Simulation summary

formula, space group, theory, result
PdSSc3, "Cmcm, #63", r2SCAN, average QTAIM atomic volume of Sc 13.2 Å³; average QTAIM atomic volume of Pd 35.1 Å³; average QTAIM atomic volume of S 25.0 Å³
Y3Zn3In2, Cmcm, r2SCAN, average QTAIM atomic volume of Y 18.2 Å³; average QTAIM atomic volume of Zn 23.6 Å³; average QTAIM atomic volume of In 28.4 Å³
Ga6InZn6, "Immm, #71", r2SCAN, average QTAIM atomic volume of Zn 14.9 Å³; average QTAIM atomic volume of In 22.2 Å³; average QTAIM atomic volume of Ga 18.3 Å³
Al6Ca3Pt5, "Pmmn, #59", r2SCAN, average QTAIM atomic volume of Ca 12.8 Å³; average QTAIM atomic volume of Pt 33.4 Å³; average QTAIM atomic volume of Al 8.1 Å³
Al2Ir3Sc, "P4/mmm, #123", r2SCAN, average QTAIM atomic volume of Sc 9.2 Å³; average QTAIM atomic volume of Ir 22.9 Å³; average QTAIM atomic volume of Al 4.4 Å³
BaMn3O38Ti18, "P-1, #2", r²SCAN+U, average QTAIM atomic volume of Ba 21.0 Å³; average QTAIM atomic volume of Mn 10.9 Å³; average QTAIM atomic volume of Ti 7.1 Å³; average QTAIM atomic volume of O 12.6 Å³
TiPdZn, I4mm, r2SCAN, average QTAIM atomic volume of Ti 10.6 Å³; average QTAIM atomic volume of Pd 19.4 Å³; average QTAIM atomic volume of Zn 14.7 Å³
Ca3Ir2Sn4, "C2/m, #12", r2SCAN, average QTAIM atomic volume of Ca 14.8 Å³; average QTAIM atomic volume of Ir 30.6 Å³; average QTAIM atomic volume of Sn 29.8 Å³
CaGe2Li, "Pnma, #62", r2SCAN, average QTAIM atomic volume of Li 3.8 Å³; average QTAIM atomic volume of Ca 14.9 Å³; average QTAIM atomic volume of Ge 32.6 Å³
C16H34N6O4S2, "P-1, #2", r²SCAN+rVV10, average QTAIM atomic volume of C 7.9 Å³; average QTAIM atomic volume of H 5.8 Å³; average QTAIM atomic volume of O 12.6 Å³; average QTAIM atomic volume of N 14.2 Å³; average QTAIM atomic volume of S 30.6 Å³
Ca2GaGe4Pt3, "P-4m2, #115", r2SCAN, average QTAIM atomic volume of Ca 13.7 Å³; average QTAIM atomic volume of Pt 25.1 Å³; average QTAIM atomic volume of Ga 16.6 Å³; average QTAIM atomic volume of Ge 17.5 Å³
Cu2Ni5Rh, "Immm, #71", r2SCAN, average QTAIM atomic volume of Ni 10.8 Å³; average QTAIM atomic volume of Rh 14.4 Å³; average QTAIM atomic volume of Cu 10.7 Å³